Computed values

Within DFT-r2SCAN, beta-YSF is found to have an in-plane (ab) hole effective mass of 0.73 m_0 and a hole mass parallel to the c-axis of 2.5 m_0.

Within r2SCAN+rVV10, K3La2YSe6 (space group #12) is found to have a hole effective mass along [100] of 0.74 m_0, an effective mass of holes in the b direction of 0.75 m_0 and a hole effective mass perpendicular to the ab plane of 3.1 m_0.

Within r2SCAN+U, Ni2(OH)3Cl (space group #166) is found to have an in-plane (ab) hole effective mass of 2.4 m_0 and a hole mass parallel to the c-axis of 5.2 m_0.

Within r2SCAN+rVV10, TlCaTeBr (space group R3m) is found to have an in-plane (ab) hole effective mass of 1.1 m_0 and a hole mass parallel to the c-axis of 0.41 m_0.

Within r2SCAN+rVV10, UHTe2 (space group #160) is found to have an in-plane (ab) hole effective mass of 6.3 m_0 and a hole mass parallel to the c-axis of 33 m_0.

Ba2NpF8 (space group #12) was studied in DFT-r2SCAN, where its effective mass of holes in the b direction equals 16 m_0.

Ba5SnBi2 (space group #62) was studied in r2SCAN+rVV10, where its hole effective mass along [100] equals 1.0 m_0, its effective mass of holes in the b direction equals 1.4 m_0 and its hole mass parallel to the c-axis equals 2.5 m_0.

Within r2SCAN+U, KPaVO4 (space group #74) is found to have a hole mass parallel to the c-axis of 27 m_0, a hole effective mass along [100] of 36 m_0 and an effective mass of holes in the b direction of 36 m_0.